DFT results

Tl₂CdBr₄ (Pbam, orthorhombic) / r2SCAN+rVV10 / vibrational Helmholtz free energy at 50 K: 11 meV per atom / vibrational Helmholtz free energy at 100 K: 0.0 meV per atom / vibrational Helmholtz free energy at 200 K: -38 meV per atom / vibrational Helmholtz free energy at 298 K: -88 meV per atom / vibrational Helmholtz free energy at 600 K: -285 meV per atom / vibrational Helmholtz free energy at 1000 K: -608 meV per atom
MnTa2O6 (Pbcn) / r2SCAN+U / vibrational Helmholtz free energy at 50 K: 68 meV per atom / vibrational Helmholtz free energy at 100 K: 67 meV per atom / vibrational Helmholtz free energy at 200 K: 58 meV per atom / vibrational Helmholtz free energy at 298 K: 41 meV per atom / vibrational Helmholtz free energy at 600 K: -45 meV per atom / vibrational Helmholtz free energy at 1000 K: -214 meV per atom
La₂NSeF (C2/m, monoclinic) / r2SCAN meta-GGA / vibrational Helmholtz free energy at 50 K: 38 meV per atom / vibrational Helmholtz free energy at 100 K: 34 meV per atom / vibrational Helmholtz free energy at 200 K: 17 meV per atom / vibrational Helmholtz free energy at 298 K: -11 meV per atom / vibrational Helmholtz free energy at 600 K: -138 meV per atom / vibrational Helmholtz free energy at 1000 K: -364 meV per atom
Y₂Ni₂O₇ (Fd3̄m, cubic) / r2SCAN+U / vibrational Helmholtz free energy at 50 K: 72 meV per atom / vibrational Helmholtz free energy at 100 K: 72 meV per atom / vibrational Helmholtz free energy at 200 K: 65 meV per atom / vibrational Helmholtz free energy at 298 K: 52 meV per atom / vibrational Helmholtz free energy at 600 K: -24 meV per atom / vibrational Helmholtz free energy at 1000 K: -179 meV per atom